MgZn4Se2STe2 in Cm was studied in PBEsol, where its max. Γ phonon freq. (computed cell) equals 334.0 cm-1 and its energy of mixing ΔE$_{mix}$ (reference states: MgZn$_4$Se$_3$Te$_2$ and MgZn$_4$S$_3$Te$_2$, both in space group Cm) equals 2.139 meV per atom.
Within HSEsol, FeAsTe in P2$_1$/c is found to have a max. Γ phonon freq. (computed cell) of 359.9 cm-1.
Within PBEsol, AgMnInTe$_3$ in P1 (+1.5% equibiaxial strain in (100)) is found to have a max. Γ phonon freq. (computed cell) of 199.8 cm-1, a maximum local spin moment of 4.152 μ_B, an E$_{strained}$ − E$_{unstrained}$ of 2.141 meV per atom and a mean biaxial stress (tension positive) of 0.726 GPa.
Within PET-MAD-S 1.6 (machine-learned potential), Ba$_4$CuAu in P2/m is found to have a max. Γ phonon freq. (computed cell) of 104.0 cm-1 and an energy of mixing ΔE$_{mix}$ (reference states: Ba$_2$Cu and Ba$_2$Au, both in space group I4/mmm) of -3.527 meV per atom.
In$_4$NP$_2$As in Pm was studied in r²SCAN, where its max. Γ phonon freq. (computed cell) equals 490.0 cm-1.
Cu$_8$Se$_3$O in F-43m was studied in PBEsol, where its max. Γ phonon freq. (computed cell) equals 473.5 cm-1.
Na$_2$MgZnSbAs in Pmm2 was studied in PET-OMAD-S (machine-learned potential), where its max. Γ phonon freq. (computed cell) equals 261.3 cm-1.
Hg2Pb2Te3Se in Fmm2 was studied in PBEsol, where its max. Γ phonon freq. (computed cell) equals 152.0 cm-1.
CsRbMgCdP2 in Pmm2 was studied in r²SCAN, where its max. Γ phonon freq. (computed cell) equals 295.3 cm-1 and its energy of mixing ΔE$_{mix}$ (reference states: CsRbMg$_2$P$_2$ and CsRbCd$_2$P$_2$, both in space group P4mm) equals -6.239 meV per atom.
Within MACE-MPA-0+D3(BJ) (machine-learned potential), Bi2Te3 in C2/m is found to have a max. Γ phonon freq. (computed cell) of 156.0 cm-1.
Li5AgIn2Al4Se12 in I-4 was studied in PBEsol, where its max. Γ phonon freq. (computed cell) equals 381.5 cm-1, its energy of mixing ΔE$_{mix}$ (reference states: Ag$_3$InAl$_2$Se$_6$ and Li$_3$InAl$_2$Se$_6$, both in space group I-4) equals -0.141 meV per atom and its hole effective mass (harmonic mean over directions) equals 2.646 m_e.
MgCdHgZnO$_4$ in Cm was studied in r²SCAN, where its max. Γ phonon freq. (computed cell) equals 543.9 cm-1 and its energy of mixing ΔE$_{mix}$ (reference states: MgCd$_2$ZnO$_4$ and MgHg$_2$ZnO$_4$, both in space group Cm) equals -0.892 meV per atom.
Within r²SCAN+D3(BJ), VOBr in Pmmn is found to have a max. Γ phonon freq. (computed cell) of 642.7 cm-1.
Within PBEsol, Al$_3$GaN$_3$P in Cm is found to have a max. Γ phonon freq. (computed cell) of 653.6 cm-1 and an energy of mixing ΔE$_{mix}$ (reference states: Ga$_4$N$_3$P and Al$_4$N$_3$P, both in space group Cm) of 4.351 meV per atom.
BaSrMg$_3$O$_5$ in Imm2 was studied in SevenNet-0 (machine-learned potential), where its max. Γ phonon freq. (computed cell) equals 563.4 cm-1.
Within Stillinger-Weber (force field), HgSe in P4$_2$/mnm is found to have a max. Γ phonon freq. (computed cell) of 261.1 cm-1.
Within HSE06, AlTaO$_4$ in I4$_1$md is found to have a max. Γ phonon freq. (computed cell) of 900.0 cm-1.
Within MACE-MPA-0 (machine-learned potential), Co$_2$ZnPb in Immm is found to have a max. Γ phonon freq. (computed cell) of 202.1 cm-1.
CsZnSbBrCl$_5$ in P1 was studied in r²SCAN, where its max. Γ phonon freq. (computed cell) equals 261.5 cm-1.
CdMg$_2$SSe$_2$ in Imm2 was studied in PBE0-1/3, where its max. Γ phonon freq. (computed cell) equals 342.2 cm-1.
Within r²SCAN, Fr$_2$CuAgTiTe$_4$ in C222 is found to have a max. Γ phonon freq. (computed cell) of 282.8 cm-1 and an energy of mixing ΔE$_{mix}$ (reference states: Fr$_2$Cu$_2$TiTe$_4$ and Fr$_2$Ag$_2$TiTe$_4$, both in space group C222) of -0.692 meV per atom.
Within CAM-B3LYP+SOC, Mg$_2$HgO$_3$ in C2/m is found to have a max. Γ phonon freq. (computed cell) of 737.0 cm-1.
FrTlInCl$_3$ in Cmmm was studied in PET-MAD-S 1.6 (machine-learned potential), where its max. Γ phonon freq. (computed cell) equals 141.4 cm-1.
Within r²SCAN, Zn2SnO4 in I-42d is found to have a max. Γ phonon freq. (computed cell) of 675.4 cm-1.